With harmonic transition-state theory on r²SCAN+rVV10//rev-vdW-DF2, we obtain for the reaction SiCH3* → CH3* + Si* on Sc/Si-terminated ScSi(010) (axes c < a < b) (remark: the same calculation in rev-vdW-DF2 missed its lab check on barriers) a log10 of the forward rate constant in s⁻¹ at 200 °C of 8.0, a log10 of the forward rate constant in s⁻¹ at 300 °C of 9.1, a log10 of the forward rate constant in s⁻¹ at 400 °C of 9.8 and a 300 °C reverse rate constant per site at unit coverages, log10(k/s⁻¹) of 4.6. With PBEsol ΔSCF on r²SCAN+rVV10 geometries, we obtain for an F atom (bonded to 3 La of the surface; F-surface La 2.51 to 2.62 Å; one of 2 alike) of reacted hexafluorobutadiene (split into 3 × F (on La) and C4F3 (on La and O)) on bare hexagonal La2O3(0001) (coverage 0.83 per nm²) (remark: not checked against measurements; other products may be lower; a little less sure, as it converged slowly) a core-level F 1s binding-energy shift (relative to F bonded to C in gaseous C4F6, a weighted mean over 6 such atoms) of -6.06 eV. Calculations on the reaction B-O-H* + TiCl4 → B-O-TiCl3* + HCl (next cycle's ligand exchange; following O-H* + BCl3 → O-BCl2* + HCl and then O-BCl2* + H2O → O-BCl(OH)* + HCl and then O-BCl(OH)* + H2O → O-B(OH)2* + HCl; the grafted B is bonded to one O of the surface) on α-cristobalite SiO2(101) with a single-silanol density of 4.9 nm⁻² (simulation cell of area 1.63 nm²) with transition-state theory on rev-vdW-DF2//r²SCAN+rVV10 (remark: r2SCAN+rVV10 missed its lab check on barriers) yield a lg(r/s⁻¹) per vacant site for reaction from the gas phase at 100 °C and 1 Torr of -1.7, a lg(r/s⁻¹) per vacant site for reaction from the gas phase at 200 °C and 1 Torr of -1.2, a lg(r/s⁻¹) per vacant site for reaction from the gas phase at 300 °C and 1 Torr of -0.9, a lg(r/s⁻¹) per vacant site for reaction from the gas phase at 400 °C and 1 Torr of -0.6, a log10(kf/s⁻¹) at 100 °C starting from the adsorbed pre-reaction complex of 4.8 and a log10(kf/s⁻¹) at 200 °C starting from the adsorbed pre-reaction complex of 6.6. Calculations on the etch reaction GeO2(s) + 4 Hacac(g) → Ge(acac)4(g) + 2 H2O(g) of GeO2 (bulk) (P42/mnm) with rev-vdW-DF2//r²SCAN+rVV10 (remark: only r2SCAN+rVV10 has a lab check's verdict) yield an overall reaction energy, normalized per atom removed of 1.34 eV. With r2SCAN, we obtain for grain-boundary diffusion of Ta along the (20-21)[1-210] symmetric tilt boundary of hcp Ru (remark: this method missed its lab check) a migration energy of the Ta–vacancy pair on Ru sites along [1-210] of 2.01 eV and a migration energy of the Ta–vacancy pair on Ru sites along [10-1-4] of 3.20 eV. With DD-r²SCAN, we obtain for the P_C–H_i center in 4H-silicon carbide (at the k site of the C sublattice, magnetization 0 μB (charge state +2) and 1 μB (charge state +1), metastable geometry in charge state +1) (remark: one charge is never the lowest (negative U); it has rearranged away from the named sites; the pair isn't bound at some charges; from an extrapolated curve; such values missed their lab check) a lattice relaxation energy in charge state +1, starting from the relaxed structure of charge state +2 of 0.46 eV and a mean number of phonons emitted (Huang–Rhys factor) on relaxing in charge state +1 from the charge +2 geometry of 7.6. Calculations on the reaction Rh(acac)(CO)2(g) → Rh(s) + CH2C(OH)CHCO(g) + 1/2 C2H2(g) + 2 CO(g) + H2(g) (acac: acetylacetonate) with CCSD(T) with measured sublimation enthalpies yield a reaction enthalpy ΔH at T = 298 K of 3.96 eV. With r²SCAN on r²SCAN+rVV10 geometries, we obtain for a surface Ir atom (bonded to 9 Ir, and to Cl and Nb of the adsorbate; 1.2 Å below the adsorbate-free surface's top heavy atom) beside reacted NbCl5 (split into Cl4Nb (on Ir and O) and Cl (on Ir)) on Ir(111)-(2×2) with 0.25 ML of O in fcc sites (surface coverage 0.98 nm⁻²) (remark: other products may be lower) a ground-state QTAIM charge of Ir of 0.05 e and a Bader charge on Ir in the core-hole state, including the charge of the hole of -0.11 e. With TASK, we obtain for an In vacancy near the interface of In0.5Ga0.5As strained in-plane to the InP(001) lattice (6.7 Å into the InP from interface 1, site bonded to 4 P) (remark: one site in one model; shallow levels aren't counted; the defect moves or rebonds away from this site) a charge state with minimum formation energy at the In0.5Ga0.5As VBM of 1 e and an equilibrium charge state with EF at the conduction band edge of In0.5Ga0.5As of -3 e. Calculations on the recoil ejection of HfF from the surface of a-HfO2 carrying 6.7 OH nm⁻², 6.7 nm⁻² of which were then replaced by F (HfF with its bridging ligands kicked collectively along the outward normal, 4 Hf–O + 2 Hf–F + 1 F–Hf bonds to the surface, Hf depth 3.49 Å below the top atom, cell area 1.19 nm², 0 K) with RPBE on r²SCAN geometries (remark: not checked against measurements; a learned potential made the glass) yield a frozen-fragment dissociation energy for loss of neutral HfF of 18.91 eV. With rev-vdW-DF2, we obtain for the band of the rock of NH2 bonded to Al (6 modes per cell) at the reacting site before the step N-H* + MoO2Cl2 → N-MoO2Cl* + HCl on (10-10) face of AlN whose topmost Al atoms each carry one NH2 and whose topmost N atoms each carry one H (simulation cell of 0.9 nm²) a mean harmonic wavenumber weighted by IR intensity of 730 cm-1. Calculations on an O atom (bonded to 2 In and 2 Ga; 3.66 Å from the defect) at an O vacancy (charge 0; the missing O was bonded to 3 In and 1 Ga; nearest metals Ga at 1.6 Å, In at 2.0 Å, In at 2.6 Å, In at 2.6 Å and In at 3.6 Å) in amorphous InGaZnO_x (In/Ga/Zn molar ratio 3/2/1) with LAK on r²SCAN geometries (remark: such values missed their lab check; a learned potential made the glass) yield an oxygen-17 quadrupolar coupling C_Q of 1.78 MHz. With transition-state theory with Eckart tunneling on r²SCAN-D4//ωB97X-D3(BJ), we obtain for the gas-phase ligand-exchange reaction InH2(CH3) + SiH4 → InH3 + SiH3CH3 (remark: not checked against measurements) a decadic logarithm of the reaction rate constant in cm³ per molecule per second at 100 °C in the high-pressure limit of -29.8, a decadic logarithm of the reaction rate constant in cm³ per molecule per second at 200 °C in the high-pressure limit of -26.3, a decadic logarithm of the reaction rate constant in cm³ per molecule per second at 300 °C in the high-pressure limit of -24.0 and a decadic logarithm of the reaction rate constant in cm³ per molecule per second at 400 °C in the high-pressure limit of -22.3. With r2SCAN, we obtain for the point defect Tc_Sn in rutile stannic oxide (P42/mnm, No. 136) (ground-state structure at each charge state q) (remark: the supercell may bias an open shell's anisotropy; not checked against measurements) a rate of change of the formation energy with equibiaxial tensile strain in (001), charge +2, Fermi level at the top of the valence band of 104 meV/% and a ∂E_form/∂ε for [100] uniaxial loading with free lateral relaxation, tensile strain positive, charge +2, Fermi energy at the VBM of 21 meV/%. With DD-PBE0 on HSE06 geometries, we obtain for the C_O–Zn_Al center in corundum (aluminum oxide) (charge 0, spin 1/2, about C1 symmetry, nucleus: Al with 5 O at 1.87 to 1.98 Å and 1 C at 1.94 Å, 1.94 Å from the atom with the most spin) (remark: this charge is never the stable one) a ²⁷Al quadrupolar coupling constant of -12.4 MHz and a N↑ − N↓ in the atom's Voronoi cell of -0.001 electrons. With LDA, we obtain for an SnS-type monolayer of Sn2SeTe (Sn and Se above, Sn and Te below) (uniform polarization reversal at fixed lattice) (remark: not checked against measurements) a ferroelectric switching barrier of 5.67 meV per 4-atom cell.